Simulation summary

With transition-state theory on rev-vdW-DF2//r²SCAN+rVV10, we obtain for the reaction Hf(MeCp)2Me(OMe) → Hf(MeCp)2(OMe)* + Me* (Hf(MeCp)2Me(OMe) = methoxo(methyl)bis(methylcyclopentadienyl)hafnium) on H/Ru(0001) (θ = 1 ML, fcc hollows) (lateral cell area 1.01 nm², under 10 Pa of gas) (remark: this method missed its lab check on sticking probabilities; another reaction may be faster; crowded by its periodic images; from a constrained structure, not a true saddle; the product can fall back, so it assumes a further step that takes 1 s; with estimated vibrations) a log10 of the net rate per site in s⁻¹, ignoring competing reactions (150 °C) of -15.3, a log10 of the net rate per site in s⁻¹, ignoring competing reactions (250 °C) of -15.4, a log10 of the net rate per site in s⁻¹, ignoring competing reactions (350 °C) of -15.5 and a log10 of the net rate per site in s⁻¹, ignoring competing reactions (450 °C) of -15.5.
Calculations on the reaction MoO2Cl2 → MoO2Cl2* (between the inhibitors) at a full inhibitor layer of butylsilane (bound by SiH3(nBu) → SiC4H11* + ½ H2; 5.6 per nm²) on clean TiN (100) facet (lateral cell area 1.78 nm², under 10 Pa of gas) with transition-state theory on optB88-vdW//r²SCAN+rVV10 (remark: not checked against measurements; from a constrained structure, not a true saddle; the reference layer relaxed to a lower form; the top may be a constrained point on the way into the layer; with estimated vibrations) yield a log10 of the net rate per site in s⁻¹, ignoring competing reactions (250 °C) of -28.0, a log10 of the net rate per site in s⁻¹, ignoring competing reactions (400 °C) of -21.8 and a log10 of the net rate per site in s⁻¹, ignoring competing reactions (550 °C) of -17.9.
Calculations on the reaction [C4H9O3P]H* + MoF6 → [C4H9O3P]MoF5* + HF at a full inhibitor layer of butylphosphonic acid (bound by BuPO3H2 → PC4H10O3* + ½ H2; 5.4 per nm²), less one molecule per cell, on bare W(110) (1.48 nm² cell, gas at 10 Pa) with transition-state theory on optB88-vdW//r²SCAN+rVV10 (remark: not checked against measurements; a higher saddle may lie on the way; an unconfirmed saddle; the reference layer relaxed to a lower form; with estimated vibrations) yield a log10 of the net rate per site in s⁻¹, ignoring competing reactions (250 °C) of 3.8, a log10 of the net rate per site in s⁻¹, ignoring competing reactions (400 °C) of 4.1 and a log10 of the net rate per site in s⁻¹, ignoring competing reactions (550 °C) of 4.1.
With transition-state theory on optB88-vdW//r²SCAN+rVV10, we obtain for the reaction InCp → In* + C5H5* (InCp = (cyclopentadienyl)indium) on non-crystalline HfO$_2$ with 6.7 surface OH groups per square nanometer (lateral cell area 1.19 nm², under 10 Pa of gas) (remark: r2SCAN+rVV10 missed its lab check on sticking probabilities; one patch of a glass that a learned potential made; the product can fall back, so it assumes a further step that takes 1 s; with estimated vibrations) a log10 of the net rate per site in s⁻¹, ignoring competing reactions (150 °C) of -7.8, a log10 of the net rate per site in s⁻¹, ignoring competing reactions (250 °C) of -8.9, a log10 of the net rate per site in s⁻¹, ignoring competing reactions (350 °C) of -9.5 and a log10 of the net rate per site in s⁻¹, ignoring competing reactions (450 °C) of -10.0.